Simulation summary

Task: estimate the r2SCAN result for a Ga atom (with a share of the trapped electrons; neighbours O at 1.82, 1.90 and 2.00 Å; nearest metal Zn at 2.39 Å; 1.39 Å from the defect) at an O vacancy (charge 0; the missing O was bonded to 2 Ga and 1 Zn; nearest metals Ga at 1.4 Å, Zn at 1.8 Å, Ga at 2.0 Å, Zn at 3.1 Å and Zn at 3.2 Å) in amorphous Ga-Zn oxide (Ga:Zn = 1:1) (remark: a learned potential made the glass).
Answer: excess s-electron population in the atomic sphere over that of the same atom in the absence of the defect 0.12

Q: What does r2SCAN give for an In atom (with a share of the trapped electrons; neighbours O at 2.10, 2.38 and 2.54 Å; nearest metal Ga at 3.04 Å; 2.52 Å from the defect) at an O vacancy holding one H (charge -1; as H on metal; the missing O was bonded to 1 In and 3 Ga; nearest metals Ga at 1.7 Å, Ga at 1.9 Å, Ga at 2.2 Å, In at 2.5 Å and Ga at 3.4 Å) in amorphous InGaO_x (In/Ga = 1/2) (remark: a learned potential made the glass; it may ionize in a larger cell; metals trap two of the electrons, and in HSE06 such forms are almost never as stable as charge +1)?
A: The excess s-electron population in the atomic sphere over that of the same atom in the absence of the defect is 0.40.

Task: estimate the r2SCAN result for an In atom (with a share of the trapped electrons; neighbours O at 2.10, 2.21, 2.34 and 2.41 Å; nearest metal In at 2.98 Å; 2.09 Å from the defect) at an O vacancy with one H 4.1 Å away (charge -1; as H on metal; the missing O was bonded to 2 Ga and 1 Zn; the metals nearest to the vacant site are In at 2.0 Å, In at 2.1 Å, In at 2.4 Å, Ga at 2.8 Å and Ga at 3.5 Å) in amorphous form of InGaZnO4 (remark: a learned potential made the glass; it may ionize in a larger cell; metals trap two of the electrons, and in HSE06 such forms are almost never as stable as charge +1).
Answer: excess s-electron population in the atomic sphere over that of the same atom in the absence of the defect 0.18

Task: estimate the r2SCAN result for a Zn atom (with a share of the trapped electrons; neighbours O at 1.95, 1.99 and 2.04 Å; nearest metal Zn at 2.41 Å; 1.83 Å from the defect) at an O vacancy holding one H (charge -1; as H on metal; the missing O was bonded to 4 Zn; nearest metals Zn at 1.6 Å, Zn at 1.8 Å, Zn at 1.8 Å, Zn at 2.5 Å and Zn at 3.4 Å) in amorphous Ga-Zn oxide (Ga:Zn = 1:5) (remark: a learned potential made the glass; metals trap two of the electrons, and in HSE06 such forms are almost never as stable as charge +1).
Answer: excess s-electron population in the atomic sphere over that of the same atom in the absence of the defect 0.07